DFT results

Q: What does hybrid DFT (HSE06) give for CaGeS2O8 (R-3m)?
A: The volume is 12.5 Å³/atom.